Simulation summary

Q: What does r2SCAN give for tin substituting for magnesium in lithium niobate-type MgTiO3 (1/8 substitution)?
A: The unit cell dimension a is 5.148 Å, the lattice constant c is 13.71 Å, the average distance from the dopant site to its 6 nearest neighbors is 2.325 Å and the change in cell volume per atom is 2.934 %.

Q: What does PBEsol give for a Ca2Zn3Al(10-10) slab (P63/mmc) (film thickness 9.6 Å)?
A: The E_vac − EF is 2.88 eV.

Task: estimate the AM05 result for tantalum substituting for tin in chalcopyrite ZnSnAs2 (1/8 substitution).
Answer: net spin magnetisation per cell 0.926 μ_B and largest local spin magnetic moment μ_spin 0.452 μ_B

Q: What does r2SCAN give for a neutral Rh interstitial in ScRh3B (Pm-3m) (35-atom cell)?
A: The maximum atomic displacement in the host lattice is 1.219 Å.

Q: What does r2SCAN+SOC give for a PtPdAgB(11-20) slab (R3m) (film thickness 9.2 Å)?
A: The E_vac − EF is 4.62 eV.

Task: estimate the LDA result for a neutral Al vacancy in SrZn2AlSi (I4mm) (25-atom cell, from the pure elements) (remark: doubtful).
Answer: ΔEf 1.65 eV

Task: estimate the mBEEF result for CoNi4 (I4/m).
Answer: magnetization M 0.95 μB/atom

Task: estimate the r2SCAN result for silicon substituting for germanium (5-fold site) in CaPdPtGe2 (Cmme) (1/12 substitution).
Answer: ΔE_sub -0.31 eV

Q: What does r2SCAN+D3(BJ) give for SiS2 (C2/c)?
A: The calculated band gap Eg is 3.14 eV.

Q: What does r2SCAN give for a TaWCo4(10-10) slab (P63mc) (film thickness 12.1 Å)?
A: The mean NN distance is 2.409 Å, the vertical distance between the film's topmost and bottommost nuclei is 10.92 Å and the shortest interatomic distance d_min is 2.209 Å.

Q: What does HSE06 give for the (110) surface of Pt5Ag (P4/mmm) (7.8 Å film) (remark: doubtful)?
A: The density of states N(E) averaged over approximately EF ± 0.2 eV is 0.817 states/eV per atom.

Q: What does HSE06 give for a Ba2O(100) slab (P4/nmm) (film thickness 7.6 Å)?
A: The density of states N(E) averaged over approximately EF ± 0.2 eV is 0.786 states/eV per atom.

Task: estimate the LDA result for a neutral cadmium vacancy defect (site 1 of 6) in ordered CdSe0.5Te0.5 (Pmm2) (24-atom supercell) (remark: doubtful).
Answer: net spin magnetisation per cell 0.306 μ_B and largest local spin magnetic moment μ_spin 0.058 μ_B

Q: What does r2SCAN+D3(BJ) give for Pd3Nb6S16Br2 (P1) (widely separated impurity pair)?
A: The minimum distance between the two bromine atoms is 5.161 Å.

Q: What does r2SCAN give for Mg2Cd4Se3S2Te (Cm)?
A: The directionally averaged hole effective mass (harmonic mean) is 0.413 m₀ and the E_mix (ref. Mg2Cd4Se5Te and Mg2Cd4S5Te, both Cm) is -1.472 meV atom⁻¹.

Task: estimate the r2SCAN result for a neutral bismuth vacancy defect in Mg3Rh3Bi (R-3m) (28 atoms per supercell, pure elements as reference).
Answer: ΔEf 2.48 eV

Task: estimate the r2SCAN result for a neutral W-on-Nb antisite in Nb3W4 (R3) (35-atom cell).
Answer: density of states N(E) averaged over approximately EF ± 0.4 eV 0.542 states/eV per atom

Q: What does HSE06 give for Sc2V3O8 (C2/m) (remark: doubtful: it includes the strain energy of another functional's geometry)?
A: The ΔHf is -3.11 eV per atom.

Task: estimate the r2SCAN result for a K2NiCl4(100) slab (I4/mmm) (film thickness 11.8 Å).
Answer: surface energy 0.22 J m-2

Q: What does PBEsol give for tin substituting for tellurium in stannite-type Cu2ZnGeTe4 (1/16 substitution)?
A: The ΔE_sub is 1.20 eV.

Task: estimate the r2SCAN result for the (110) surface of Ti5Ru4Al (P4/mmm) (8.7 Å film).
Answer: surface energy 2.44 J m-2

Task: estimate the HSE06 result for copper substituting for manganese in MgMnC2O6 (R-3) (1/4 substitution) (remark: doubtful).
Answer: calculated largest gap near EF 3.136 eV, calculated HOMO-LUMO energy gap ΔEHL 2.207 eV, net spin magnetisation per cell 14 μ_B and largest local spin magnetic moment μ_spin 4.617 μ_B

Task: estimate the BLYP result for CuBi2S4 (C2/m).
Answer: density of states N(E) averaged over approximately EF ± 0.4 eV 0.462 states/eV per atom

Task: estimate the BEEF-vdW result for a sheet of OsOCl2 (Immm) (3 layers).
Answer: density of states N(E) averaged over approximately EF ± 0.2 eV 0.226 states/eV per atom

Q: What does optB88-vdW give for a 2D form of MoVS4 (C2/m) (1L) (remark: doubtful: it includes the strain energy of another functional's geometry)?
A: The ΔHf is -1.01 eV per atom.

Task: estimate the PBEsol result for a HfRhAs(10-10) slab (P-62m) (film thickness 22.9 Å).
Answer: density of states N(E) averaged over approximately EF ± 0.2 eV 0.479 states/eV per atom

Task: estimate the r2SCAN+rVV10 result for a 2D form of TiCl2 (R3m) (2 layers thick).
Answer: E_vac − E_VBM 4.39 eV

Task: estimate the HSE06 result for Sb substituting for Sn (site 1 of 4) in Au3CuSn4 (P-3m1) (1 in 24).
Answer: ΔE_sub 0.18 eV

Task: estimate the PBEsol result for a film with its surfaces parallel to the (100) planes of CrB (around 9 Å in thickness).
Answer: E_vac − EF 4.67 eV

Task: estimate the PBEsol result for a Pd6NiIn5(001) slab (Immm) (film thickness 6.5 Å).
Answer: surface energy 0.94 J m-2

Task: estimate the r2SCAN+SOC result for PdSn (P63/mmc).
Answer: density of states N(E) averaged over approximately EF ± 0.2 eV 0.450 states/eV per atom and ⟨vF⟩ 8.459 10⁵ m/s

Task: estimate the r2SCAN+SOC result for the (110) surface of Ti2WCu (P4/mmm) (8.9 Å film).
Answer: E_vac − EF 4.50 eV